{"formula": "fluorinated α-Al2O3(0001) with 15.3 F/nm²", "case": "reaction Al(OiPr)* + 2 F* → Al vacancy + AlF2(OiPr)(g) at a top Al atom (originally bonded to 3 O and 3 F), 1.37 nm² surface cell", "xc": "RPBE//r²SCAN+rVV10", "remark": "not checked against measurements", "energy required for desorption of the etch product [eV]": 2.05}
{"formula": "α-AlF3(01-12) with a single AlF3 ad-unit", "case": "reaction AlBr3* → AlBr3(g) at the added Al atom (originally bonded to 5 F), 1.92 nm² surface cell", "xc": "HSE06-D3(BJ)//r²SCAN+rVV10", "remark": "not checked against measurements; a state may be metastable", "energy required for desorption of the etch product [eV]": 2.70}
{"formula": "GaF3(01-12) at its fivefold site", "case": "reaction Ga(OCH3)3* → Ga vacancy + Ga(OCH3)3(g) at a top Ga atom (originally bonded to 5 F), 2.01 nm² cell", "xc": "HSE06-D3(BJ)//r²SCAN+rVV10", "remark": "not checked against measurements; a state may be metastable", "energy required for desorption of the etch product [eV]": 4.34}
{"formula": "chlorinated monoclinic HfO2(-111), with 9.2 Cl per nm²", "case": "reaction Hf(dmae)* + 3 Cl* → Hf vacancy + HfCl3(dmae)(g) (dmae = 2-dimethylaminoethoxide) at a top Hf atom (originally bonded to 4 O and 3 Cl), 1.31 nm² cell", "xc": "rev-vdW-DF2//r²SCAN+rVV10", "remark": "not checked against measurements; includes the strain of a crowded layer; may include a rearrangement of the surface", "energy required for desorption of the etch product [eV]": 1.72}